Calculated properties

1. amorphous In-Ga-Zn-O (In:Ga:Zn = 2:1:1), O atom (bonded to 2 In and 1 Ga; 3.89 Å from the defect) at an O vacancy with one H 2.6 Å away (charge -1; as H on metal; the missing O was bonded to 3 In; the metals nearest to the vacant site are In at 1.7 Å, In at 1.8 Å, In at 2.3 Å, In at 3.1 Å and Ga at 3.4 Å): r2SCAN (remark: not checked against measurements; a learned potential made the glass; it may ionize in a larger cell; metals trap two of the electrons, and in HSE06 such forms are almost never as stable as charge +1; without the cell's charged background, about 0.2 eV higher per unit of positive charge; with the core hole its sign may differ) initial-state O 1s core-level binding energy shift relative to the O average in the defect-free film -0.58 eV, O 1s BE shift (initial state only, same atom, defective minus pristine) -0.06 eV
2. Ru-site Mn at the commensurate RuAl(110)/TiN(111) heterointerface, N-terminated on the TiN side, Γ = 1/1.64 atoms/nm², 13:21 interface supercell, twisted by 11.3°, TiN lattice strained 1.7% and -1.2%: r2SCAN (remark: not checked against measurements; an idealized interface, with no sites tried inside the TiN; the host has moments that may be an artifact) segregation energy at the TiN fracture surface relative to substitutional solute in bulk RuAl (negative if favourable) -1.05 eV
3. dimer-reconstructed Si(100)-(2×1) surface with each dimer atom capped by one Cl, etch step (*Si)2(*SiCl)CCl + Cl(g) → (*Si)(*SiCl)CCl2 + *Si• (Cl• breaking the C-Si back bond, from the C side; C in place of the reacting Si atom), 1.18 nm² slab cell: rev-vdW-DF2//r2SCAN+rVV10 (remark: not checked against measurements; without the halogen atom's spin-orbit coupling) E$_{ads}$ before reaction (negative = bound) -0.48 eV
4. amorphous In-Ga-Zn-O (In:Ga:Zn = 3:2:1), Zn atom (bonded to 4 O; to 5 O without the defect; 3.66 Å from the defect) at an O vacancy holding one H (charge +1; as H on metal; the missing O was bonded to 1 In, 2 Ga and 1 Zn; nearest metals Ga at 1.8 Å, In at 2.0 Å, Ga at 2.6 Å, Zn at 3.1 Å and Ga at 3.2 Å): LAK on r2SCAN geometries (remark: such values missed their lab check; a learned potential made the glass) ⁶⁷Zn quadrupolar coupling constant C_Q 16.8 MHz
5. wurtzite-structure AlN containing 12.5 at.% beryllium and 12.5 at.% germanium relative to total cations, zero stress, one Al$_{36}$Be$_6$Ge$_6$N$_{48}$ SQS supercell, coherent switching path through the planar layered-hexagonal structure: PBEsol (remark: not checked against measurements) polarization reversal barrier 257.5 meV per formula unit, relative energy of the reversed state (initial state = 0, dopants not redistributed) -0.3 meV per formula unit, spontaneous polarisation along c, taken as half the switched charge 137.8 μC/cm²
6. freestanding ZrO$_2$ membrane with (010) faces and 6 cation layers, derived from the polar oIII polymorph (Pca2_1), bulk P along [001], HF surface density of 1 per 27 Å² on each of the two faces: r2SCAN+rVV10 (remark: not checked against measurements; the bare film is only metastable) integral adsorption energy per HF, starting from the uncovered film (negative for exothermic uptake) -2.418 eV
7. bare Co(0001), O atom (bonded to Mo, and to 3 Co of the surface) of intact adsorbed MoOCl4, coverage 1.19 per nm²: r2SCAN ΔSCF on r2SCAN+rVV10 geometries (remark: not checked against measurements; at best metastable, as a reacted form is lower) ΔBE(O 1s) vs. O bonded to Mo in MoOCl$_4$(g) (adsorbate-free surface work function Φ added) -3.67 eV, O 1s BE shift, initial-state part (adsorbate-free surface WF added, reference: O bonded to Mo in gas-phase MoOCl$_4$) -1.07 eV, electronic relaxation part of the work-function-corrected oxygen 1s XPS shift vs. O attached to Mo in MoOCl$_4$ vapour (Φ of the adsorbate-free surface added) -2.60 eV
8. bare monoclinic HfO2(-111), one impact of a neutral 5 eV Cl atom, incident along the normal, on a line that passes 0.80 Å from O 1.2 Å below the top and 1.59 Å from Hf 1.2 Å below the top, slab at 0 K: r2SCAN+rVV10 on r2SCAN geometries (remark: not checked against measurements; one trajectory, not a mean) net reaction energy of the Cl impact, relaxed slab with Cl and all ejecta at rest, against the untouched slab and free projectile -1.54 eV
9. HF$_2$⁻-mediated Zr–O bond scission in the ZrO$_2$ model cluster Zr(OH)$_3$-OZr(OH)$_3$ in water, microsolvated by 3 extra waters, 1 mol/L etchant, metal binds the entering ligand first: ωB97M-V/SMD//B3LYP-D4 (remark: this method missed its lab check; includes the metal's uptake of water; the metal may hold too few waters; forms with a further bridge, which can be much lower, were left out) electronic energy of the exit-channel complex relative to the separated-reactant asymptote -212.3 kJ/mol
10. added chlorine atom in amorphous Ta$_{50}$C$_{25}$N$_{25}$, mean of the model structures: r2SCAN (remark: not checked against measurements; a learned potential made the glass) zero-point shift in the permeation activation energy relative to Cl$_2$(g) 0.03 eV
11. a-In-Zn-O (cation ratio In:Zn = 1:3), nearest metal to an H on metal at an O vacancy holding one H (charge +1): HSE06 ΔSCF on r2SCAN geometries (remark: not checked against measurements; a learned potential made the glass; some sites aren't minima in HSE06; some sites include a lasting rearrangement of the glass) 1-standard-deviation spread of the Zn 2p XPS chemical shift over the 20 sites at which that atom is zinc 0.23 eV
12. clean anatase TiO$_2$(101), surface O atom (bonded to 2 Ti, and to Hf of the adsorbate; level with the adsorbate-free surface's top heavy atom; one of 2 alike) beside intact adsorbed HfCl4, θ = 0.86 nm⁻²: r2SCAN+rVV10 shortest O–Ti bond 1.92 Å, distance from O to its farthest bonded Ti neighbor 2.01 Å, oxygen–hafnium bond distance to the adsorbate 2.07 Å
13. product adduct in the gas-phase ligand-exchange reaction of TaH(CH$_3$)$_3$Cl with AlH$_3$ to give TaH$_2$(CH$_3$)$_3$ and AlH$_2$Cl, spin multiplicity 1: ωB97X-D3(BJ) Mayer bond index of the additional H–Al bond joining the two reactants 0.42, Hirshfeld partial charge summed over the first reactant's atoms -0.04 e
14. amorphous In-Zn oxide (In:Zn = 1:2), O atom (bonded to 1 In and 3 Zn; 2.84 Å from the defect) at interstitial H (charge -1; as H on metal; nearest metals Zn at 1.6 Å, Zn at 1.7 Å, Zn at 3.2 Å, Zn at 3.2 Å and Zn at 3.2 Å): r2SCAN (remark: such values missed their lab check; a learned potential made the glass; usually not the lowest form at this charge) nuclear quadrupole coupling constant C_Q of ¹⁷O -2.32 MHz, electric-field-gradient (EFG) asymmetry η 0.68
15. 4H-silicon carbide, complex of a vacant silicon site and a substitutional boron impurity at the carbon site ($\mathrm{Va_{Si}}$–$\mathrm{B_{C}}$), at the h site of Si and the k site of C, spin moment 2 μB in charge state -1 and 1 μB in charge state -2: DD-r2SCAN (remark: the same atoms are lower as another defect; such values missed their lab check) spectral width of the emission at T = 0 K (h⁺ capture, initial q = -2) 0.38 eV
16. Mo (molybdenum) (Im-3m, No. 229), (100) cleavage through a layer of substitutional Fe on Mo sites, Fe coverage 2.52 atoms nm⁻² or 1 per 4 primitive 1×1 cells, no net cell charge, cleavage through a 1.58 Å interlayer gap: r2SCAN+rVV10 on r2SCAN geometries (remark: the same calculation in r2SCAN missed its lab check; not fully relaxed; r2SCAN probably overstates the clean faces' magnetism) E$_{seg}$ per Fe atom (bulk → relaxed cleavage surface, negative values weaken cohesion) -0.97 eV, relative change in relaxed cleavage energy compared with the pristine crystal -5.2 %
17. a-In-Zn-O (cation ratio In:Zn = 2:1), O atom (neighbours In at 2.09 Å (which has 5 O), In at 2.10 Å (5 O), Zn at 2.11 Å (5 O), In at 2.20 Å (5 O)), non-defective cell, melt-quench realization 3, spectrum broadened by 1 eV, photon energies calibrated using the experimental ZnO peak: LAK with a full core hole on r2SCAN geometries (remark: not checked against measurements; a learned potential made the glass) oxygen K-edge photoabsorption cross section at peak 1 of 3 0.88 Mb, cross section at the 2nd of 3 maxima in the O K-edge NEXAFS 1.10 Mb, O K-edge XANES intensity at the top of peak 3 of 3 (as a cross section) 0.40 Mb
18. W (Im-3m), randomly placed In atoms on W sites, 12.0 per 100 lattice sites: PBEsol typical In–In NN distance 3.00 Å, typical nearest-neighbor distance from In to W 2.77 Å, typical W–W NN distance 2.67 Å
19. Bi_4 cluster adsorbed on Al(111), most stable cluster geometry obtained, surface reaction not included: PBEsol (remark: the same calculation in r2SCAN+rVV10 missed its lab check) binding energy per atom relative to isolated adatoms (positive = bound) -0.10 eV, detachment energy of one atom to an isolated adatom -0.12 eV, cluster binding energy per atom with respect to atoms in vacuum (> 0 if bound) 3.14 eV, energy to split into supported clusters of 2 and 2 atoms -0.11 eV
20. interstitial H in amorphous In-Hf-Zn oxide (In:Hf:Zn = 3:1:2), mean over samples, Fermi level at the conduction band minimum, against ½H2: HISS (remark: a learned potential made the glass; not checked against measurements) formation energy at the most stable site in charge state +1 -0.60 eV, energy of formation at the most favourable site (charge -1, only the hydride included at -1) -0.04 eV
21. amorphous In-Ga-Zn-O (In:Ga:Zn = 1:3:6), Zn atom (bonded to 4 O; 3.80 Å from the defect) at an O vacancy holding one H (charge -1; as H on metal; the missing O was bonded to 1 In, 1 Ga and 2 Zn; nearest metals Zn at 1.5 Å, Ga at 1.7 Å, Zn at 2.0 Å, In at 2.6 Å and Ga at 3.5 Å): HSE06 on r2SCAN geometries (remark: such values missed their lab check; a learned potential made the glass; metals trap two of the electrons, and in HSE06 such forms are almost never as stable as charge +1) ⁶⁷Zn quadrupolar coupling constant C_Q 16.8 MHz
22. wurtzite Al$_{0.67}$Sc$_{0.33}$N(0001) sandwiched between short-circuited Ru(0001) electrodes, 8 cation planes thick, ordered alloy with zigzag chains of the rarer cation, hcp Ru strained to fit the film, abrupt single-domain model, with 2/3 N added for each outermost cation at its top interface, polarized away from the top interface: r2SCAN+rVV10 (remark: not checked against measurements) E$_⊥$ in the film (normal to the film plane, negative if opposing P) -4.7 MV/cm
23. pristine Ru(0001), F atom (bonded to C; F-C 1.34 Å; one of 3 alike) of intact adsorbed hexafluoroacetylacetone (enol), θ = 0.99 nm⁻²: r2SCAN ΔSCF on r2SCAN+rVV10 geometries (remark: not checked against measurements) core-level F 1s binding-energy shift (relative to F bonded to C in gaseous Hhfac, a mean over 3 such atoms, after adding the adsorbate-free surface's work function) -1.88 eV, initial-state part of the F 1s shift (relative to F bonded to C in gaseous Hhfac, a mean over 3 such atoms, after adding the adsorbate-free surface's work function) 0.35 eV, final-state (screening) part of the F 1s shift (relative to F bonded to C in gaseous Hhfac, a mean over 3 such atoms, after adding the adsorbate-free surface's work function) -2.23 eV
24. entrance-channel complex of the gas-phase GaF$_3$ + SiHCl$_3$ → Ga(SiCl$_3$)F$_2$ + HF silylation, spin multiplicity 1: ωB97X-D3(BJ) S$_{rel}$ (298 K, 1 bar, separated reactants as zero) -141.4 J/(mol K), length of the additional Ga-Cl bond between the two reactants 2.47 Å, Mayer bond index of the additional Ga–Cl bond joining the two reactants 0.35, Hirshfeld partial charge summed over the first reactant's atoms -0.26 e